r2SCAN meta-GGA run on cotunnite HfO2 [Pnma, no. 62] finished: electron Frohlich coupling = 2.08, electron polaron binding = 152 meV, electron polaron mass = 1.4 m_e, hole Frohlich coupling = 3.03, hole polaron binding = 224 meV, mean longitudinal polar phonon = 71 meV